Calculated properties

We ran r2SCAN meta-GGA on a Ga atom (bonded to 4 O; 3.66 Å from the defect) at an O vacancy (charge +2; the missing O was bonded to 3 In; nearest metals In at 2.2 Å, In at 2.9 Å, In at 3.0 Å, Zn at 3.1 Å and Ga at 3.6 Å) in amorphous In-Ga-Zn oxide (In:Ga:Zn = 2:1:2) (remark: such values missed their lab check; a learned potential made the glass) and found that its gallium-71 quadrupolar coupling C_Q is 20.9 MHz and its η (EFG) is 0.60.